* Al7As4Sb3 (R3), +1.6% [0001] uniaxial strain: r2SCAN mean electron mass 0.33 electron masses
* Pt2Cu3Au3 (Pm), Pm order with 33% unlike pairs: SevenNet-0 (machine-learned potential) volume 15.3 Å³ per atom
* CFe2LaZn2 (P4/mmm): PBEsol energy of formation -0.19 eV per atom
* BiIn (P4/nmm), +2% [110] uniaxial strain: PBEsol energy relative to the unstrained cell 1.817 meV/atom, uniaxial stress, positive in tension 0.915 GPa